Calculated properties

C₁₀H₁₆BrN₂O₂S₄Sb (#2); r2SCAN+rVV10; nearest neighbours (H–C): 1.09 Å; nearest neighbours (N–C): 1.32 Å; nearest neighbours (C–O): 1.42 Å; nearest neighbours (C–S): 1.70 Å; nearest neighbours (Sb–S): 2.49 Å; nearest neighbours (H–Br): 2.82 Å
PtAu₂Sn₄ (#12); DFT (r2SCAN); nearest neighbours (Au–Sn): 2.75 Å; nearest neighbours (Pt–Au): 2.77 Å; nearest neighbours (Pt–Sn): 2.80 Å
YSc2Zr (C2/m); DFT (r2SCAN); nearest neighbours (Zr–Zr): 2.84 Å; nearest neighbours (Sc–Zr): 3.09 Å; nearest neighbours (Y–Zr): 3.16 Å
RbGeNbS5 (P-1); r2SCAN+rVV10; nearest neighbours (Ge–S): 2.19 Å; nearest neighbours (Nb–S): 2.28 Å; nearest neighbours (Rb–S): 3.39 Å
Hf₂Zr₃Rh₂ (#12); DFT (r2SCAN); nearest neighbours (Zr–Rh): 2.67 Å; nearest neighbours (Hf–Rh): 2.72 Å
C₁₁H₁₃NO (#4); r2SCAN+rVV10; nearest neighbours (H–N): 1.01 Å; nearest neighbours (C–H): 1.08 Å; nearest neighbours (C–O): 1.25 Å; nearest neighbours (C–C): 1.39 Å
Cs₂Rb(CO₃)₂ (#12); DFT (r2SCAN); nearest neighbours (C–O): 1.28 Å; nearest neighbours (Rb–O): 2.82 Å; nearest neighbours (Cs–O): 3.18 Å
Ca3Rh4Ge13 (Pm-3n); DFT (r2SCAN); nearest neighbours (Rh–Ge): 2.49 Å; nearest neighbours (Ge–Ge): 2.60 Å; nearest neighbours (Ca–Ge): 3.18 Å
Fr₂PCl₅ (#107); r2SCAN+rVV10; nearest neighbours (P–Cl): 2.09 Å; nearest neighbours (Fr–Cl): 3.59 Å
ThBi₂ (#129); r2SCAN+rVV10; nearest neighbours (Bi–Bi): 3.20 Å; nearest neighbours (Th–Bi): 3.29 Å
La2InGa3 (Fmmm); DFT (r2SCAN); nearest neighbours (Ga–Ga): 2.46 Å; nearest neighbours (In–Ga): 2.63 Å; nearest neighbours (La–Ga): 3.34 Å; nearest neighbours (La–In): 3.41 Å
V₆MoAl (#200); DFT (r2SCAN); nearest neighbours (V–V): 2.38 Å; nearest neighbours (V–Mo): 2.68 Å; nearest neighbours (V–Al): 2.69 Å
BaSr₂CaPt (#123); DFT (r2SCAN); nearest neighbours (Sr–Pt): 3.02 Å; nearest neighbours (Ba–Pt): 3.10 Å; nearest neighbours (Ba–Ca): 4.27 Å
Ca₂Co₂Ga (#71); DFT (r2SCAN); nearest neighbours (Co–Co): 2.36 Å; nearest neighbours (Co–Ga): 2.48 Å; nearest neighbours (Ca–Co): 3.00 Å
ScMn6Sn2Ge4 (P6/mmm); DFT (r2SCAN); nearest neighbours (Mn–Ge): 2.51 Å; nearest neighbours (Mn–Sn): 2.72 Å; nearest neighbours (Sc–Ge): 2.75 Å
FrNbO₃ (#2); DFT (r2SCAN); nearest neighbours (Nb–O): 1.79 Å; nearest neighbours (Fr–O): 3.00 Å
La3MgN (Pmmm); r2SCAN+rVV10; nearest neighbours (La–N): 2.55 Å; nearest neighbours (La–Mg): 3.66 Å
BaOs₂Si₂ (#70); DFT (r2SCAN); nearest neighbours (Os–Si): 2.35 Å; nearest neighbours (Ba–Si): 3.36 Å
Au₃In₂Sb (#63); DFT (r2SCAN); nearest neighbours (Au–Au): 2.81 Å; nearest neighbours (Au–Sb): 2.81 Å; nearest neighbours (Au–In): 2.84 Å
FrAmCl₆ (#166); r2SCAN+rVV10; nearest neighbours (Am–Cl): 2.52 Å; nearest neighbours (Fr–Cl): 3.66 Å
Ag2Zn8Al (C2/m); DFT (r2SCAN); nearest neighbours (Zn–Zn): 2.67 Å; nearest neighbours (Zn–Al): 2.68 Å; nearest neighbours (Ag–Zn): 2.72 Å
Au8ZnGe2 (C2/m); DFT (r2SCAN); nearest neighbours (Au–Ge): 2.60 Å; nearest neighbours (Au–Zn): 2.63 Å
Ta₆Nb₂Au (#12); DFT (r2SCAN); nearest neighbours (Ta–Ta): 2.77 Å; nearest neighbours (Ta–Nb): 2.83 Å; nearest neighbours (Ta–Au): 2.88 Å
AgH2As3O9 (P-1); DFT (r2SCAN); nearest neighbours (H–O): 0.98 Å; nearest neighbours (As–O): 1.63 Å; nearest neighbours (Ag–O): 2.34 Å